DFT results

Compound  Symmetry  Theory  Unit cell dimension a [Å]  c lattice constant [Å]  Volumetric mass density [g/cm3]  Mean NN distance [Å]  Mean interatomic distance between ruthenium and its 13 nearest neighbouring atoms [Å]
Ru<sub>2</sub>MoSi  P4/mmm, #123  r2SCAN  2.861  6.554  10.09  2.544  2.706